Simulation summary

weberite-type GaCoAg2F7 by r2SCAN+U => ΔE to next VB (same spin) 0.06 eV